AuTeO4 (space group P21/c, #14), 197Au Mössbauer spectroscopy; r²SCAN; quadrupole splitting (QS) at the Au site -1.13 mm/s; electric field gradient V_zz at Au -10.2 ×10²¹ V/m²; (V_xx − V_yy)/V_zz at the Au site 0.55
Y7Au2Te2 (space group Imm2), 197Au Mössbauer spectrum; r²SCAN; quadrupole splitting (QS) at the Au site 1.88 mm/s; electric field gradient V_zz at Au 17.3 ×10²¹ V/m²; (V_xx − V_yy)/V_zz at the Au site 0.43
IrZn2Ga (space group P63/mmc, #194), 193Ir Mössbauer spectroscopy; r²SCAN; quadrupole splitting (QS) at the Ir site -2.41 mm/s; electric field gradient V_zz at Ir -15.6 ×10²¹ V/m²; (V_xx − V_yy)/V_zz at the Ir site 0.00
BaAu2Ga2Sn (space group P-3m1, #164), 197Au Mössbauer spectroscopy; r²SCAN; quadrupole splitting (QS) at the Au site 1.33 mm/s; electric field gradient V_zz at Au 12.6 ×10²¹ V/m²; (V_xx − V_yy)/V_zz at the Au site 0.00
Tl2AuAsSe4 (space group C2, #5), 197Au Mössbauer spectroscopy; r²SCAN+rVV10; quadrupole splitting (QS) at the Au site -3.67 mm/s; electric field gradient V_zz at Au -34.5 ×10²¹ V/m²; (V_xx − V_yy)/V_zz at the Au site 0.12
AuGe2Se2 (space group C2/m), 197Au Mössbauer spectrum; r²SCAN+rVV10; quadrupole splitting (QS) at the Au site -3.50 mm/s; electric field gradient V_zz at Au -33.0 ×10²¹ V/m²; (V_xx − V_yy)/V_zz at the Au site 0.08
Fe2RhAu (space group I4/mmm, #139), 197Au Mössbauer spectroscopy; r²SCAN; quadrupole splitting (QS) at the Au site 1.42 mm/s; electric field gradient V_zz at Au 13.4 ×10²¹ V/m²; (V_xx − V_yy)/V_zz at the Au site 0.00
Rb4Au2BiP (space group Amm2), 197Au Mössbauer spectrum; r²SCAN+rVV10; quadrupole splitting (QS) at the Au site -5.42 mm/s; electric field gradient V_zz at Au -51.1 ×10²¹ V/m²; (V_xx − V_yy)/V_zz at the Au site 0.05
Ti6Mn5Au (space group Immm), 197Au Mössbauer spectrum; r²SCAN; quadrupole splitting (QS) at the Au site 0.17 mm/s; electric field gradient V_zz at Au 1.59 ×10²¹ V/m²; (V_xx − V_yy)/V_zz at the Au site 0.18
Ag3Au2In2 (space group C2/m, #12), 197Au Mössbauer spectroscopy; r²SCAN; quadrupole splitting (QS) at the Au site 0.47 mm/s; electric field gradient V_zz at Au 4.34 ×10²¹ V/m²; (V_xx − V_yy)/V_zz at the Au site 0.27
SrIrIn (space group Pnma, #62), 193Ir Mössbauer spectroscopy; r²SCAN; quadrupole splitting (QS) at the Ir site 1.89 mm/s; electric field gradient V_zz at Ir 10.8 ×10²¹ V/m²; (V_xx − V_yy)/V_zz at the Ir site 0.92
Rb2CuAuS2 (space group C2/m, #12), 197Au Mössbauer spectroscopy; r²SCAN+rVV10; quadrupole splitting (QS) at the Au site -5.39 mm/s; electric field gradient V_zz at Au -50.0 ×10²¹ V/m²; (V_xx − V_yy)/V_zz at the Au site 0.32
Ta2Fe3Ir (space group P63/mmc, #194), 193Ir Mössbauer spectroscopy; r²SCAN; quadrupole splitting (QS) at the Ir site 0.41 mm/s; electric field gradient V_zz at Ir 2.64 ×10²¹ V/m²; (V_xx − V_yy)/V_zz at the Ir site 0.00
Hf4NiAuP2 (space group Pm), 197Au Mössbauer spectrum; r²SCAN; quadrupole splitting (QS) at the Au site 3.41 mm/s; electric field gradient V_zz at Au 28.1 ×10²¹ V/m²; (V_xx − V_yy)/V_zz at the Au site 0.96
Cs2AuTaS4 (space group Fddd, #70), 197Au Mössbauer spectroscopy; r²SCAN+rVV10; quadrupole splitting (QS) at the Au site -1.47 mm/s; electric field gradient V_zz at Au -13.9 ×10²¹ V/m²; (V_xx − V_yy)/V_zz at the Au site 0.11
Sc2AgAu (space group P4/mmm, #123), 197Au Mössbauer spectroscopy; r²SCAN; quadrupole splitting (QS) at the Au site 0.70 mm/s; electric field gradient V_zz at Au 6.56 ×10²¹ V/m²; (V_xx − V_yy)/V_zz at the Au site 0.00